Calculated properties

| Compound | Symmetry | System | Method | Result |
|---|---|---|---|---|
| MnFe$_3$ | #25 | (010) plane strained biaxially by +1.6%, remaining dimensions unchanged | MEAM (force field) | energy relative to the unstrained cell 6.616 meV/atom; mean in-plane stress, positive in tension 5.333 GPa |
| FeCoPdMn | #47 | - | DFT (PBE) | density of states within about 0.2 eV of the Fermi level 0.869 states/eV per atom; mean Fermi velocity 3.147 10⁵ m/s; spin polarisation near the Fermi level -53.97 %; largest spin moment on one atom 3.378 μB |